Computed values

With HSE06 hybrid DFT, we obtain for a neutral Nb antisite on the Pt site (next to 12 Pt) in NbPt$_7$ [C2/m] (Pt-rich environment, 32 atoms per supercell) (remark: doubtful: it includes the strain energy of another functional's geometry) a formation energy of 1.05 eV.
Calculations on a neutral Sr vacancy defect in SrLaCuTe$_3$ [P$\bar{1}$] (36-site supercell, all Δμ = 0 relative to the elemental phases) with DFT (PBEsol) yield a formation energy of 4.49 eV.
With DFT (PBEsol), we obtain for a neutral C vacancy defect (next to 1 Mo, 2 Nb and 3 Ta) in Ta$_4$NbMo$_2$C$_7$ [Cm] (42-site supercell, all Δμ = 0 relative to the elemental phases) a formation energy of 0.23 eV.
With DFT (PBEsol), we obtain for a neutral Cu vacancy in NbPtCu4 [F-43m] (24-atom cell, from the pure elements) a formation energy of 0.79 eV.